Calculated properties

## HfRh3 (space group Pm-3m), -1.2% biaxial strain in the (001) plane
GGA-PBE results
density of states within about 0.2 eV of the Fermi energy: 0.850 states/eV per atom
average electron speed at the Fermi level: 4.440 10⁵ m/s